DFT results

Ag2Ga2PdPt3 (I4mm); SevenNet-l3i5 (machine-learned potential); volume 15.8 Å3/atom
PtSe8SnZr2 (P3m1), biaxially strained by +3% in the (0001) plane; r²SCAN+SOC; calculated smallest direct gap 0.788 eV
GeBi4STe6 (P-3m1); rVV10 (remark: without LO-TO splitting); highest phonon wavenumber at q = 0 (without LO–TO splitting) 195 1/cm
Li2NaS4Ta (P-42m), +4.5% biaxial strain parallel to (001), zero out-of-plane strain; r²SCAN; wavenumber of the lowest-lying optical phonon at the Brillouin zone centre (negative if imaginary) 66.84 1/cm; direction-averaged optical dielectric constant 2.488; zero-frequency electronic refractive index (directional average) 1.577; birefringence (ne − no) -0.071
ordered Mg0.5Cd0.5S0.25Se0.5Te0.25 (Amm2); r²SCAN; bulk modulus B0 48 GPa
COSe (R3m); optPBE-vdW; calculated smallest direct gap 4.010 eV
CdS2SeZn2 (I-4m2); MS0; calculated smallest direct gap 1.818 eV
YNb2Ge2 (I4/mmm); r²SCAN; ΔEf -0.69 eV per atom
ordered In0.6Al0.4P0.4As0.6 (Imm2), +1.5% [100]/[001] shear strain; HSE; mean nearest-neighbor separation 2.509 Å; shortest P nearest-neighbour distance 2.411 Å; maximum first-shell bond length around phosphorus 2.558 Å
Al2NP (Pmn21), biaxially strained by +3% in the (001) plane; TPSS; volume 15.4 Å3/atom
Ag2CuPt3 (P-3m1); OFR2; electronic density of states near the Fermi level (within about 0.2 eV) 0.414 states/eV per atom
ordered AuIn0.5Al0.5SSe (C2), -3% biaxial strain parallel to (010), zero out-of-plane strain; r²SCAN; direction-averaged optical dielectric constant 7.188; zero-frequency electronic refractive index (directional average) 2.681
AgCu6Ir (P4/mmm); r²SCAN; intrinsic resistivity at 300 K 7.3 μΩ-cm
AgPdPtTa (I-4m2); GGA-PBEsol; electronic density of states near the Fermi level (within about 0.2 eV) 0.835 states/eV per atom; mean Fermi velocity ⟨vF⟩ 2.618 10⁵ m/s; VRH shear modulus G 70.03 GPa; Hill-averaged Young's modulus 190.7 GPa; C11 285.4 GPa; C12 208.7 GPa
Ba8OP4S (C2/m); HISS+SOC; volume 34.6 Å3/atom
ordered InP0.5As0.25Sb0.25 (P-4m2); r²SCAN; θD^el 256.5 K
Co3GaSc2 (R-3m), at 5 gigapascals; HSE03 (remark: without LO-TO splitting); highest phonon wavenumber at q = 0 (without LO–TO splitting) 382 1/cm
Ga4LuS8Sc (C2/m); GGA-PBEsol; electronic density of states near the Fermi level (within about 0.4 eV) 0.304 states/eV per atom; VRH shear modulus G 24.16 GPa; Hill-averaged Young's modulus 65.34 GPa; νH 0.352; longitudinal wave speed cL in a polycrystal 4.891 km/s; speed of sound (shear waves, polycrystal) 2.335 km/s
HfPdRh2 (P4/mmm); LAK; calculated band-gap energy 0.00 eV
MgZn3O4 (P-4m2); r²SCAN; mass per unit volume 5.004 g/cm^3; mean nearest-neighbor separation 1.969 Å; cell length a 3.230 Å; c-axis length 9.047 Å; mean distance d_avg of the 4 nearest atoms from the Mg site 1.963 Å
BaAlInSe2Te2 (Ama2); r²SCAN+D3(BJ)-ATM; calculated band-gap energy 2.11 eV
ordered AgFeTe0.5S1.5 (C2); MACE-MPA-0 (machine-learned potential) (remark: not the ground state); wavenumber of the lowest-lying optical phonon at the Brillouin zone centre (negative if imaginary) 16.15 1/cm
MgZn2S3 (I-4m2), at 1 GPa; HSE; calculated smallest direct gap 3.741 eV
Cd2Cu2HgS5 (R3m); r²SCAN+D3(BJ)+SOC; calculated band-gap energy 0.00 eV
FeGeN2 (P63/mmc); r²SCAN (remark: without LO-TO splitting); highest phonon wavenumber at q = 0 (without LO–TO splitting) 673 1/cm
CuGa3Sb2Te2 (P-4m2); PET-MAD-S 1.6 (machine-learned potential); bulk modulus B0 49 GPa
Mg2O5SScW (P1); GGA-PBEsol; bulk modulus B0 141 GPa
AgPS (Pnma), +2.4% biaxial strain in the (001) plane; PET-OMAD-S (machine-learned potential); wavenumber of the lowest-lying optical phonon at the Brillouin zone centre (negative if imaginary) 22.44 1/cm
MgCdZn2S4 (I-42m), +1.5% uniaxial strain along [110]; r²SCAN; static k value 8.2
TlHgFCl2 (P21/m); rev-vdW-DF2; ΔEf -1.17 eV per atom
ordered Mg0.75Zn0.25O (P-6m2), [11-20] axis strained uniaxially by +3%; GGA-PBEsol (remark: without LO-TO splitting); highest phonon wavenumber at q = 0 (without LO–TO splitting) 578 1/cm
Pb2Rh (I4/mcm); HISS; wavenumber of the lowest-lying optical phonon at the Brillouin zone centre (negative if imaginary) 67.00 1/cm